Calculated properties

Formula; Space group; Theory; Remark; Result
PbSnMgSe3; C2; DFT-PBEsol; doubtful: the gap is so narrow that the bands may be inverted; harmonic mean of the directional hole effective masses 0.166 m₀
GaAl2InP3Sb; Pm; DFT-r2SCAN; -; "harmonic mean of the directional hole effective masses 0.232 m₀; Hill-averaged shear modulus GH 40.85 GPa; Young's modulus (Voigt–Reuss–Hill average) 103.1 GPa; energy relative to the composition-weighted average of InGa3P3Sb and InAl3P3Sb in their Pm forms 1.744 meV per atom; Poisson's ratio (Hill) 0.262; Vickers hardness (empirical model) 6.168 GPa"